Calculated properties

(Be, Ge)-codoped w-GaN with Be on 8.33% and Ge on 8.33% of cation sites (stress-free, Ga40Be4Ge4N48 SQS supercell, one configuration, monodomain) was studied in DFT-LDA (remark: not checked against measurements), where its elastic constant C11 equals 369 GPa, its elastic constant C12 equals 134 GPa, its elastic constant C13 equals 97 GPa, its elastic constant C33 equals 404 GPa and its elastic constant C44 equals 98 GPa.

The reaction HfCp(NMe2)3 → C11H22HfN3* + H* (by C-H scission; HfCp(NMe2)3 = (cyclopentadienyl)tris(dimethylamido)hafnium) at a full inhibitor layer of aniline (bound by aniline → C6H6N* + ½ H2; 2.0 per nm²), less one molecule per cell, on bare W(110) (1.48 nm² cell, gas at 10 Pa) was studied in transition-state theory on rev-vdW-DF2//r2SCAN+rVV10 (remark: not checked against measurements; an unconfirmed saddle; with estimated vibrations), where its log10 of the net rate per site in s⁻¹, ignoring competing reactions (150 °C) equals 4.0, its log10 of the net rate per site in s⁻¹, ignoring competing reactions (250 °C) equals 4.1 and its log10 of the net rate per site in s⁻¹, ignoring competing reactions (350 °C) equals 3.6.

The reaction InCl3(PEt3)2* + 3 H* (on O) → In vacancy holding 3 H + InCl3(PEt3)2(g) at a top In atom (originally bonded to 5 O) on adsorbate-free In2O3(111) (bixbyite) (1.78 nm^2 surface supercell) was studied in RPBE//r2SCAN+rVV10 (remark: not checked against measurements; a state may be metastable), where its desorption energy of the etch product equals -0.34 eV.

Within DD-PBE0 on HSE06 geometries, a Ga-on-N antisite defect in GaN (charge +1, spin 3/2, about C3v symmetry, nucleus: Ga with 3 N at 1.92 Å and 1 Ga at 2.34 Å, 2.34 Å from the atom with the most spin) is found to have a quadrupole coupling eQVzz/h of ⁶⁹Ga of 37.7 MHz and a net spin on the atom (in its Voronoi cell) of 0.183 electrons.

Within r2SCAN meta-GGA, D022 TaAl3 (r2SCAN-optimized geometry) is found to have a product ρλ of resistivity and mean free path (constant mean free path, along a) of 65.5 ×10⁻¹⁶ Ω m², a product ρλ of resistivity and mean free path (constant mean free path, along c) of 48.5 ×10⁻¹⁶ Ω m² and a product ρλ of resistivity and mean free path (constant mean free path, from the conductivity's mean over directions) of 58.7 ×10⁻¹⁶ Ω m².

polar orthorhombic (Pca21) ZrO2 with La on 6.25% of the cation sites and compensating vacancies on 1.56% of the O sites ((111) film, εxx = εyy = 0%, single SQS cell (Zr30La2O63)) was studied in r2SCAN+rVV10 (remark: not checked against measurements), where its mean static permittivity (at fixed strain) equals 26.2, its static permittivity normal to the film (at fixed strain) equals 26.5, its mean optical permittivity equals 5.01, its static permittivity along the long axis a (at fixed strain) equals 22.4, its static permittivity along b (at fixed strain) equals 27.3 and its static permittivity along the polar axis c (at fixed strain) equals 29.1.

Within ωB97X-D3(BJ), gaseous BMe2(NMe3) (name: dimethyl(trimethylamine)boron) is found to have a B-C distance (center to ligand) of 1.602 Å, a B-N distance of 1.661 Å, a C-B-C angle of 118 degrees and a C-B-N angle of 112 degrees.

Within DFT-LDA, Si-substituted Hf0.5Zr0.5O2 (monoclinic, P21/c) with a Si cation fraction of 6.25% (coherent with the (001) plane of the polar phase at +2% biaxial strain, in its own most stable orientation, one SQS supercell (Hf15Zr15Si2O64)) (remark: not checked against measurements) is found to have a mean static permittivity (at fixed strain) of 18.1, a static permittivity normal to the film (at fixed strain, with its long axis in the film's plane and its twofold axis in the film's plane) of 20.0, a mean optical permittivity of 5.02, a lowest principal static permittivity (at fixed strain) of 15.9, a middle principal static permittivity (at fixed strain) of 18.3 and a highest principal static permittivity (at fixed strain) of 20.1.

gaseous LaH2(OH) (name: dihydrido(hydroxo)lanthanum) was studied in ωB97M-V//ωB97X-D3(BJ), where its La 6s share of the extra electron's orbital in the relaxed anion equals 35 %, its La 5d share of the extra electron's orbital in the relaxed anion equals 27 %, its share of the extra electron's orbital in the relaxed anion that lies outside the free atoms' occupied shells equals 35 % and its root-mean-square radius of the extra electron's orbital in the relaxed anion equals 3.0 Å.

Tetrakis(dimethylamido)hafnium adsorbed on a full inhibitor layer of butanethiol (bound by BuSH + OH* → C4H9S* + H2O; 5.2 per nm²), less one molecule per cell, on amorphous InGaZnO4 with 6.9 OH per nm² (1.16 nm² cell, gas at 10 Pa) was studied in transition-state theory on optB88-vdW//r2SCAN+rVV10 (remark: not checked against measurements; one patch of a glass that a learned potential made; the slab has a lower form; with estimated vibrations), where its log10 of the equilibrium fractional coverage by the intact molecule, ignoring reactions (250 °C) equals -7.4.

Within r2SCAN+rVV10, the reaction SiH2Cl2(g) → SiHCl2* + H* (dissociative adsorption) at the two atoms of one dimer (bare Si and bare Si) on biaxially strained (−3.0%) clean Si(001)-(2×1) (periodic surface cell, 2.22 nm²) is found to have a zero-point correction to the activation barrier (from the adsorbed state) of -0.02 eV, a zero-point correction to the transition-state energy (relative to the separated reactants) of -0.01 eV, a zero-point correction to the adsorption energy before reaction of 0.01 eV and a zero-point correction to the reaction energy (from the separated reactants to the product) of 0.02 eV.

Within RPBE + defect scattering theory, an Al-for-Si substitution in orthorhombic TiSi2 (Cmcm) (Si 4c site with nearest-neighbor Si at 2.51 Å) (remark: not checked against measurements) is found to have a residual resistivity in the dilute limit (averaged over directions) of 4.15 μΩ cm per at.%.

Within r2SCAN + transition-state theory with a kT/h prefactor, silicon dangling bond with two N neighbors and one O neighbor, near the interface between Si(001) and Si2N2O (3.5 Å into the amorphous Si2N2O from interface 1, total charge 0, reaction: Si• + HCl → Si-Cl + H) (remark: one path at one site in one model; an end point may not be fully relaxed; more than one step, with one saddle converged; the products have a lower arrangement; not checked against measurements) is found to have a log10 of the zero-point-corrected reverse rate per second (at 125 °C) of 10.8 and a log10 of the zero-point-corrected reverse rate per second (at 400 °C) of 11.9.

Within r2SCAN-D4//ωB97X-D3(BJ), the gas-phase dissociative electron attachment e⁻ + ZrF2(NMe2)2 → ZrF2(NMe2)⁻ + NMe2 (remark: not checked against measurements) is found to have a thermochemical threshold energy at 0 K of 3.09 eV.

Within HSE06 on r2SCAN geometries, an O atom (bonded to 4 In; 3.28 Å from the defect) at interstitial H (charge -1; as a hydroxyl; nearest metals Zn at 2.6 Å, In at 2.8 Å, In at 2.9 Å, In at 3.1 Å and In at 3.1 Å) in amorphous In-Ga-Zn oxide (In:Ga:Zn = 5:1:3) (remark: such values missed their lab check; a learned potential made the glass; metals trap two of the electrons, and in HSE06 such forms are almost never as stable as charge +1; includes a lasting rearrangement of the glass) is found to have a quadrupole coupling C_Q of ¹⁷O of 2.09 MHz.

Within r2SCAN+rVV10, the reaction Ru(tmm)(CO)3 → Ru(tmm)(CO)2* + CO* (Ru(tmm)(CO)3 = tricarbonyl(trimethylenemethane)ruthenium) at a full inhibitor layer of trichloro(propyl)silane (bound by Si(nPr)Cl3 → SiC3H7Cl2* + Cl*; 2.0 per nm²), less one molecule per cell, on bare (111) face of copper (simulation cell cross-section 1.48 nm²) (remark: the inhibitors move aside, over an unknown barrier) is found to have a Bader charge of the reacting Cu atom at the transition state of 0.13 e, a Bader charge of the reacting Ru atom at the transition state of 0.63 e and a Bader charge of the reacting C atom at the transition state of 0.73 e.

Within r2SCAN meta-GGA, H interstitial at the C-core 30° basal Shockley partial dislocation in hexagonal SiC (P6_3mc) (4H polytype, Burgers vector 1/3⟨1-100⟩, line along ⟨11-20⟩, glide plane (0001), core structure: glide set, with its core atoms paired along the line, one defect per 12.3 Å of line) is found to have a distance from H to its nearest atom (at the core, charge 0) of 1.1 Å, a Löwdin charge of H (at the core, charge 0) of 0.17 e, a distance of its best site from the core's centre (charge 0) of 0.5 Å and an excess Voronoi volume of its best site in the clean core (charge 0) of 3.3 %.

Within r2SCAN-D4/SMD//B3LYP-D4, the aqueous oxidation of the Si-Si bond of SiH2F-SiH3 (a cluster model of silicon) by peracetic acid (3 further explicit waters, etchant at 1 mol/L, multistep oxidation) (remark: this method missed its lab check) is found to have a Gibbs energy barrier at 25 °C (largest rise from the reactants or any minimum reached first) of 28.0 kJ/mol and a log10 of the Eyring rate per bond in s⁻¹ (25 °C, 1 mol/L of etchant) of 7.9.

Within LC-ωPBE-D3(BJ)/SMD//B3LYP-D4, the aqueous-phase reaction in which HO2⁻ oxidizes the Ge-Ge bond of the germanium model cluster GeH2F-GeH3 (multistep oxidation in 1 M etchant with 3 extra explicit solvent waters) (remark: this method missed its lab check) is found to have a Gibbs energy of the reactant complex relative to the separated reactants (25 °C) of 22.2 kJ/mol, a Gibbs energy of the first transition state relative to the separated reactants (Ge-O forms and 2 H transfers, 25 °C) of 27.9 kJ/mol, a Gibbs energy of the intermediate relative to the separated reactants (adduct, 25 °C) of -9.9 kJ/mol, a Gibbs energy of the second transition state relative to the separated reactants (Ge-O forms, Ge-Ge breaks and O-O breaks, 25 °C) of 106.7 kJ/mol and a Gibbs energy of the product complex relative to the separated reactants (25 °C) of -372.1 kJ/mol.

Within PBE0-D3(BJ)//ωB97X-D3(BJ), the F⁻ + HfFCl2⁺ ion-pair channel of gas-phase HfF2Cl2 under electron impact (remark: not checked against measurements) is found to have a thermochemical threshold energy at 0 K of 11.36 eV.

A C atom (bonded to 2 H and 2 C) of intact adsorbed CpH on bare CoSi2(111), ending in a Si-Co-Si trilayer (coverage 0.91 per nm²) was studied in r2SCAN ΔSCF on r2SCAN+rVV10 geometries (remark: not checked against measurements), where its core-level C 1s binding-energy shift (relative to C bonded to 2 H and 2 C in gaseous CpH, after adding the adsorbate-free surface's work function) equals -1.37 eV, its initial-state part of the C 1s shift (relative to C bonded to 2 H and 2 C in gaseous CpH, after adding the adsorbate-free surface's work function) equals 1.28 eV and its final-state (screening) part of the C 1s shift (relative to C bonded to 2 H and 2 C in gaseous CpH, after adding the adsorbate-free surface's work function) equals -2.65 eV.

layered hexagonal (held flat) GaN with Lu on 8.33% of the cation sites (clamped to the wurtzite phase's (0001) plane at -2% biaxial strain, one quasi-random Ga44Lu4N48 cell) was studied in HSE06 on r2SCAN+rVV10 geometries (remark: not checked against measurements), where its highest filled level relative to the wurtzite film's (aligned at the anions) equals 0.05 eV and its lowest empty level relative to the wurtzite film's (aligned at the anions) equals -0.36 eV.

Within B3LYP-D4/C-PCM, the intermediate in the aqueous cleavage of the Ga-P bond of Ga(OH)2(H2O)-PH2 (a cluster model of GaP) by acid hydrolysis with H3O⁺ (3 further explicit waters, etchant at 1 mol/L, hydrolysis; at this point: with the bond whole and no new group other than water on the metal) is found to have a Ga-P distance (bond to the leaving group) of 2.413 Å.

A H interstitial defect neighboring a Ga-for-Al substitution in AlN (charge -1, atom: N with 3 Al at 1.85 to 1.92 Å and 1 Ga at 1.94 Å, 1.9 Å from the defect) was studied in r2SCAN ΔSCF (remark: such values missed their lab check), where its core-level N 1s binding-energy shift (relative to the perfect crystal) equals -0.61 eV, its initial-state part of the N 1s shift (relative to the perfect crystal) equals -0.43 eV and its final-state (screening) part of the N 1s shift (relative to the perfect crystal) equals -0.18 eV.